Experiment gives TiCr2 (P63/mmc) a = 4.932, c = 7.961 Å (MgZn2 type (C14), high-temperature phase). DFT-r2SCAN gives C14 TiCr2 (space group P63/mmc) an a-axis lattice constant of 4.855 Å, a length of lattice vector c of 7.785 Å, a ρ of 6.347 g/cm^3, an average nearest-neighbour interatomic distance of 2.519 Å and a shortest interatomic distance of 2.380 Å.
DFT-r2SCAN predicts that a neutral Pt-on-Cu antisite (site 1 of 3) in Pt5Cu3 (space group P1) (24-atom cell) has a density of states N(E) averaged over approximately EF ± 0.4 eV of 0.889 states/eV per atom.
SOGGA11 predicts that Co4Nb3P4Ta (space group Pm) has a volume per atom of 13.1 A^3/atom.
MS1 gives Ru_{W} in delta-NW (1-in-18 replacement) a density of states N(E) averaged over approximately EF ± 0.4 eV of 0.438 states/eV per atom.
DFT (LDA) predicts that the (110) surface of MoNi2Cu (space group P4/mmm) (3.7 Å film) (remark: doubtful) has a work function φ of 5.01 eV.
SG4 gives a (110)-oriented surface of GaLa2Rh2 (space group Cmce) (film 10.1 angstroms in thickness) a density of states N(E) averaged over approximately EF ± 0.2 eV of 0.911 states/eV per atom.
DFT-r2SCAN gives neutral V_{C} in beta-C2NiO4 (28-atom simulation cell) (remark: not the ground state) a maximum host-atom displacement Δr_max of 1.101 Å.
HSEsol predicts that Au substituting for Ir in Ca2Ir2GaAl (space group C2/c) (1 in 8) has a density of states N(E) averaged over approximately EF ± 0.4 eV of 0.350 states/eV per atom.
DFT-PBEsol predicts that InSb3Se6 (space group P21/m) has a shortest interatomic distance of 2.632 Å.
DFT-PBEsol gives Fe4Si7Ge (space group Imm2) a G_VRH of 68.00 GPa, a VRH-averaged elastic modulus E of 176.9 GPa, a highest Γ-point phonon frequency of the simulation cell of 507.1 cm-1, a FeGe2–FeSi2 mixing energy (P42/mnm endmembers as reference) of 7.088 meV atom⁻¹, a VRH Poisson's ratio of 0.301 and a longitudinal acoustic velocity (polycrystalline average) of 7.155 km/s.
MACE-MPA-0 (machine-learned potential) predicts that Ba2MgSn6 (space group P-3m1) has a bulk modulus B0 of 36 GPa.
HISS gives CrRh2Te4 (space group C2/m) a largest local magnetic moment (spin contribution) of 3.747 μ_B.
DFT-HSE06 predicts that Bi_{Si} (4-fold site) in Pd4Si3Sr2Zn (space group P-4m2) (1-in-12 replacement) has a density of states N(E) averaged over approximately EF ± 0.4 eV of 0.378 states/eV per atom.
optB88-vdW gives neutral V_{Au} in Au4BaPd2 (space group I4/mmm) (pure-element reservoirs, 28-atom supercell) (remark: doubtful: it includes the strain energy of another functional's geometry) a defect formation enthalpy ΔHf of 0.77 eV.
GW (G₀W₀@r2SCAN) gives Al2Ga3N8Sc3 (space group P-4) a theoretical largest energy gap near the Fermi level of 4.134 eV and a theoretical energy separation between the highest filled and lowest empty states of 4.134 eV.
DFT-PBEsol predicts that a (0001) film of CaAu3Zn3 (about 10 Å thick (on the ordered crystal's own axes), with Ba for the outermost Ca) has a work function φ of 2.52 eV.
DFT-HSE06 gives neutral V_{Sr} (9-fold site) in Ge2SbSr5 (space group Fmmm) (pure-element reservoirs, 32-atom supercell) (remark: doubtful: it includes the strain energy of another functional's geometry) a defect formation enthalpy ΔHf of 1.64 eV.
DFT-PBEsol gives the (100) surface of CoPd3Ni4 (space group I4/mmm) (5.5 Å film) a surface energy σ of 2.23 J m-2.
DFT-HSE06 predicts that KRbSiZn (space group Amm2) has a CBM effective mass of 0.76 mₑ.
DFT-PBEsol predicts that a (001)-oriented surface of In3Pt2Y2 (space group C2/m) (film 6.8 angstroms in thickness) has a surface energy σ of 1.10 J m-2.
DFT-r2SCAN gives Zr2TiMoC4 (space group C2/m) a density of states N(E) averaged over approximately EF ± 0.4 eV of 0.324 states/eV per atom.
DFT-PBEsol predicts that Ba2GaIn4Zn3 (space group C222) has a density of states N(E) averaged over approximately EF ± 0.4 eV of 0.384 states/eV per atom.
r2SCAN+D3(BJ) predicts that an atomically thin sheet of PtS4V (space group C2/m) (1L) has a magnetic moment per atom of 0.17 μ_B/atom.
TM gives the (100) surface of YRh2Sn (space group I4/mmm) (4.5 Å film) a density of states N(E) averaged over approximately EF ± 0.2 eV of 0.490 states/eV per atom.